Calculated properties

When HfCl4 adsorbed on a full inhibitor layer of 3-hexyne (bound by hexyne + H* → C6H11*; 2.7 per nm²), less one molecule per cell, on a-TiO₂ slab with 4.1 surface OH per nm² (1.46 nm² periodic slab model) is calculated with rev-vdW-DF2//r2SCAN+rVV10 (remark: not checked against measurements; one patch of a glass that a learned potential made), the energy change on adsorption of the intact molecule (negative if bound) is -1.90 eV. When dichlorobis(cyclopentadienyl)hafnium adsorbed on a full inhibitor layer of acetic acid (bound by AcOH → C2H3O2* + ½ H2; 6.7 per nm²), less one molecule per cell, on bare Cu(111) (1.48 nm² cell) is calculated with optB88-vdW//r2SCAN+rVV10 (remark: not checked against measurements; the inhibitors move aside, over an unknown barrier), the energy change on adsorption of the intact molecule (negative if bound) is -0.78 eV. We ran rev-vdW-DF2//r2SCAN+rVV10 on octylphosphonic acid adsorbed on bare Mo(110) (1.54 nm² cell) (remark: this method missed its lab check on desorption; crowded by its periodic images) and found that its energy change on adsorption of the intact molecule (negative if bound) is -2.13 eV. We ran rev-vdW-DF2//r2SCAN+rVV10 on HfCl4 adsorbed on a full inhibitor layer of methanesulfonic acid (bound by MeSO3H + OH* → CH3SO3* + H2O; 3.4 per nm²), less one molecule per cell, on a-SiO₂ slab with 4.1 surface OH per nm² (1.45 nm² periodic slab model) (remark: not checked against measurements; one patch of a glass that a learned potential made; the slab has a lower form) and found that its energy change on adsorption of the intact molecule (negative if bound) is -0.89 eV. We ran optB88-vdW//r2SCAN+rVV10 on tetrakis(dimethylamido)hafnium adsorbed on a full inhibitor layer of bis(dimethylamino)dimethylsilane (bound by SiMe2(NMe2)2 + H* → SiC4H12N* + C2H7N; 1.8 per nm²) on a-Al₂O₃ slab with 7.2 surface OH per nm² (1.11 nm² periodic slab model) (remark: not checked against measurements; one patch of a glass that a learned potential made; the slab has a lower form) and found that its energy change on adsorption of the intact molecule (negative if bound) is -0.86 eV. We ran rev-vdW-DF2//r2SCAN+rVV10 on tricarbonyl(1,3-cyclohexadiene)ruthenium adsorbed on a full inhibitor layer of 3-hexyne (bound by hexyne → C6H9* + ½ H2; 3.2 per nm²), less one molecule per cell, on pristine Ru(0001) (1.57 nm² periodic slab model) (remark: not checked against measurements; it binds more strongly between the inhibitors) and found that its energy change on adsorption of the intact molecule (negative if bound) is -0.49 eV. When Mo(CO)6 adsorbed on a full inhibitor layer of acetylacetone (enol) (bound by Hacac → C5H7O2* + ½ H2; 2.7 per nm²) on pristine W(110) (1.48 nm² periodic slab model) is calculated with rev-vdW-DF2//r2SCAN+rVV10 (remark: not checked against measurements), the energy change on adsorption of the intact molecule (negative if bound) is -0.32 eV. When MoO2Cl2 adsorbed on a full inhibitor layer of butylphosphonic acid (bound by BuPO3H2 → PC4H10O3* + ½ H2; 5.6 per nm²) on clean (100)-oriented TiN surface (1.78 nm² periodic slab model) is calculated with optB88-vdW//r2SCAN+rVV10 (remark: not checked against measurements), the energy change on adsorption of the intact molecule (negative if bound) is -0.57 eV. When bis(cyclopentadienyl)dihydridomolybdenum adsorbed on β-Si3N4(0001) with 6.0 OH and 6.0 NH per nm² (1.50 nm² cell) is calculated with ωB97M-V//r2SCAN+rVV10 (remark: not checked against measurements; the slab has a lower form), the energy change on adsorption of the intact molecule (negative if bound) is -0.96 eV. We ran rev-vdW-DF2//r2SCAN+rVV10 on MoO2Cl2 adsorbed on a full inhibitor layer of trimethoxy(propyl)silane (bound by Si(nPr)(OMe)3 + H* → SiC5H13O2* + CH4O; 2.3 per nm²), less one molecule per cell, on hydroxylated m-ZrO₂(1̄11) surface (4.5 bridging OH/nm²) (1.33 nm² periodic slab model) (remark: not checked against measurements) and found that its energy change on adsorption of the intact molecule (negative if bound) is -2.08 eV. When tetrakis(dimethylamido)hafnium adsorbed on a full inhibitor layer of butylamine (bound by BuNH2 + OH* → C4H10N* + H2O; 4.2 per nm²), less one molecule per cell, on a-HfO₂ slab with 6.7 surface OH per nm² (1.19 nm² periodic slab model) is calculated with ωB97M-V//r2SCAN+rVV10 (remark: not checked against measurements; one patch of a glass that a learned potential made; the adsorbed precursor has a lower state, perhaps behind a barrier), the energy change on adsorption of the intact molecule (negative if bound) is -0.96 eV.